Calculated properties

Formula & Symmetry & Theory & Remark & Result \\
\hline
Y2AsS & R-3m & DFT-r2SCAN & - & ε′(633 nm) 2.9; imaginary part of the dielectric constant at a wavelength of 633 nm 1.0 \\
ZnGaAl & I4mm & DFT-r2SCAN & - & intraband plasma frequency 11.63 eV; vF,rms 15.8 ×10⁵ m/s; interconnect figure of merit ρλ 6.03 ×10⁻¹⁶ Ω m²; minimum unscreened plasma frequency 11.18 eV; largest principal value of ωp 11.84 eV; resistivity × MFP along the best axis 5.88 ×10⁻¹⁶ Ω m² \\
AlMg2Ge & P21/m & DFT-r2SCAN & - & D(EF) 0.21 per eV per atom \\
Al3Sr3N5 & P-1 & r2SCAN shifted to the HSE06 gap & - & refractive index at 589 nm in a direction 23° from the b axis 2.20; 589 nm refractive index along an indicatrix axis inclined at 19° to a 2.23; n at 589 nm along the indicatrix axis 40° from the crystallographic c axis 2.26 \\
TlVAsI6 & P312 & r2SCAN+U+rVV10 & - & mean energy of the filled arsenic 4s states measured from the valence band edge -10.53 eV; As 4p orbital occupancy per atom 2.7; I 5p orbital occupancy per atom 5.2; mean energy of the filled iodine 5p states measured from the valence band edge -2.14 eV \\
NaSbTeO6 & P-31c & DFT-r2SCAN & - & principal EFG component Vzz at the Na site -0.22 ×10²¹ V/m²; quadrupole asymmetry parameter for sodium 0.00; magnitude of CQ(Na) 0.544 MHz; maximum sodium nuclear quadrupole resonance (NQR) frequency 0.272 MHz; principal EFG component Vzz at the Sb site 6.01 ×10²¹ V/m²; quadrupole asymmetry parameter for antimony 0.00 \\
YBaTe2F & P4/mmm & r2SCAN+rVV10 & - & electron DOS effective mass 0.41 mₑ; conduction band effective density of states Nc at 300 K 6.5e+18 cm^-3; spacing of the two lowest CBs 0.27 eV; effective mass of holes 0.43 mₑ; hole density-of-states effective mass 0.46 mₑ; effective DOS Nv (T = 300 K) 7.9e+18 cm^-3 \\
NiSm2BaO5 & Immm & r2SCAN+U & 4f levels left out; 4f moments left out & dE_g/dP -31.7 meV/GPa; computed volumetric deformation potential of the energy gap 4.36 eV; computed volume deformation potential of the minimum direct band gap 4.33 eV; d ln μ/d ln V of the magnetic moment μ 0.04; bulk modulus of elasticity 138 GPa \\
MoFeSr2O6 & P21/c & r2SCAN+U & - & VBM offset between the two spin channels 1.15 eV; onset of opposite-spin states above the bottom of the conduction band 1.39 eV \\
Rb6BrCl2F3 & C2/m & r2SCAN+rVV10 & - & E_form -2.5 eV/atom \\
SnV2C & R-3m & DFT-r2SCAN & - & V 3d contribution to N(EF) in states per eV per V atom 0.99; Sn 5s contribution to N(EF) in states per eV per Sn atom 0.040; Sn 5p contribution to N(EF) in states per eV per Sn atom 0.26; C 2p contribution to N(EF) in states per eV per C atom 0.075 \\
Ga6PdSr & P4/mmm & DFT-r2SCAN & - & average Sr Bader charge 1.36 e; average Pd Bader charge -0.93 e; average Ga Bader charge -0.07 e \\